First-principles data

Q: What does PET-MAD-S 1.6 (machine-learned potential) give for CdAg2SiSe2Te2 in Fmm2, no. 42?
A: The frequency of the lowest Γ-point optical mode (negative values denote imaginary frequencies) is 26.84 cm⁻¹.

Task: estimate the HSE06 result for SrAl2S4 in I422 (+1.6% biaxial strain in the (110) plane, other dimensions held).
Answer: frequency of the lowest Γ-point optical mode (negative values denote imaginary frequencies) 58.22 cm⁻¹

Task: estimate the rVV10 result for ordered Bi2Se0.5Te2.5 in R-3m, no. 166 (-1.6% uniaxial deformation along [1-100]).
Answer: frequency of the lowest Γ-point optical mode (negative values denote imaginary frequencies) 17.34 cm⁻¹

Task: estimate the HSEsol result for PdFe7 in Im-3m, no. 229.
Answer: frequency of the lowest Γ-point optical mode (negative values denote imaginary frequencies) 97.73 cm⁻¹

Task: estimate the r²SCAN result for VBiSrBaO6 in R3, no. 146 (fixed BaSrBiSbO6 cell).
Answer: frequency of the lowest Γ-point optical mode (negative values denote imaginary frequencies) 96.92 cm⁻¹

Task: estimate the PBEsol result for ZrAg2In4 in P4/mmm.
Answer: frequency of the lowest Γ-point optical mode (negative values denote imaginary frequencies) 60.16 cm⁻¹, e-ph resistivity at 300 K (I ∥ ab) 13.78 μΩ·cm, phonon contribution to the c-axis resistivity at 300 K 26.25 μΩ·cm, λep 0.346 and 300 K electron mean free path 11.19 nm

Task: estimate the MACE-MPA-0 (machine-learned potential) result for Ga6ZrMg in P4/mmm, no. 123.
Answer: frequency of the lowest Γ-point optical mode (negative values denote imaginary frequencies) 63.40 cm⁻¹

Q: What does MACE-MPA-0 (machine-learned potential) give for ordered In0.25Ga0.5Al0.25Sb in C2/m, no. 12?
A: The frequency of the lowest Γ-point optical mode (negative values denote imaginary frequencies) is 43.85 cm⁻¹.

Q: What does MACE-MPA-0+D3(BJ) (machine-learned potential) give for Cu2LuLaO2Se2 in P4mm, no. 99?
A: The frequency of the lowest Γ-point optical mode (negative values denote imaginary frequencies) is 38.77 cm⁻¹.

Q: What does rVV10 give for BiTeF in P3m1, no. 156?
A: The frequency of the lowest Γ-point optical mode (negative values denote imaginary frequencies) is 79.11 cm⁻¹.

Q: What does PET-OMAD-S (machine-learned potential) give for AlLaO3 in Imma, no. 74 (fixed YAlO3 cell)?
A: The frequency of the lowest Γ-point optical mode (negative values denote imaginary frequencies) is -59.00 cm⁻¹.

Q: What does PET-OMAD-S (machine-learned potential) give for CuGaSiSe4 in I-4?
A: The frequency of the lowest Γ-point optical mode (negative values denote imaginary frequencies) is 71.90 cm⁻¹.

Q: What does r²SCAN give for YLi2NaP2 in P-3m1, no. 164?
A: The frequency of the lowest Γ-point optical mode (negative values denote imaginary frequencies) is 135.8 cm⁻¹, the relative permittivity εr (electronic contribution, averaged over directions) is 8.850 and the long-wavelength refractive index n∞ averaged over polarisation directions is 2.975.

Task: estimate the SevenNet-0 (machine-learned potential) result for Al3NiRu2 in P-3m1, no. 164.
Answer: frequency of the lowest Γ-point optical mode (negative values denote imaginary frequencies) 84.43 cm⁻¹

Q: What does r2SCAN+D3(BJ) give for WVS3Se in P3m1, no. 156 (fixed TaWS3Se cell)?
A: The frequency of the lowest Γ-point optical mode (negative values denote imaginary frequencies) is 23.58 cm⁻¹.

Task: estimate the r²SCAN result for CdBaF4 in Cmcm, no. 63.
Answer: frequency of the lowest Γ-point optical mode (negative values denote imaginary frequencies) -106.0 cm⁻¹, relative permittivity εr (electronic contribution, averaged over directions) 2.306 and long-wavelength refractive index n∞ averaged over polarisation directions 1.519

Q: What does PBEsol give for Mn3Cd2SSe4 in R3m, no. 160 (remark: not the ground state)?
A: The frequency of the lowest Γ-point optical mode (negative values denote imaginary frequencies) is 24.67 cm⁻¹.

Q: What does HSE06 give for PbCuRhTi in F-43m, no. 216?
A: The frequency of the lowest Γ-point optical mode (negative values denote imaginary frequencies) is 107.7 cm⁻¹.

Q: What does r²SCAN give for Ga2AlCu3O6 in C2/m, no. 12?
A: The frequency of the lowest Γ-point optical mode (negative values denote imaginary frequencies) is 89.85 cm⁻¹.

Task: estimate the PBEsol result for Pb3Si5 in I-42m (on the lattice of Sn3Si5).
Answer: frequency of the lowest Γ-point optical mode (negative values denote imaginary frequencies) 35.22 cm⁻¹

Q: What does PBEsol give for GaZn2Sc3 in P-3m1, no. 164?
A: The frequency of the lowest Γ-point optical mode (negative values denote imaginary frequencies) is 100.7 cm⁻¹.

Task: estimate the PBEsol result for BiK2O3F in I4mm, no. 107.
Answer: frequency of the lowest Γ-point optical mode (negative values denote imaginary frequencies) 97.17 cm⁻¹

Q: What does r²SCAN give for IrNaF6 in R-3, no. 148 (+1.5% uniaxial deformation along [1-100]) (remark: doubtful: the cells may be in different spin or electronic states, so their differences needn't come from the stated change)?
A: The frequency of the lowest Γ-point optical mode (negative values denote imaginary frequencies) is 79.50 cm⁻¹.

Task: estimate the r²SCAN result for ordered Zr0.5Ti0.5TaSi in P4mm, no. 99.
Answer: frequency of the lowest Γ-point optical mode (negative values denote imaginary frequencies) 130.8 cm⁻¹